Computed values

## niobium diboride (P6/mmm), one O atom captured by the B monovacancy, O at a site neighboring 1 B
PBEsol on rescaled r²SCAN geometries results
remark: not checked against measurements; the real crystal is probably full of vacancies, unlike this ideal one
binding energy of interstitial O to the vacancy (positive if they attract, without zero-point energy): 1.16 eV
binding energy of interstitial O to the vacancy (positive if they attract, with zero-point energy from r2SCAN): 1.21 eV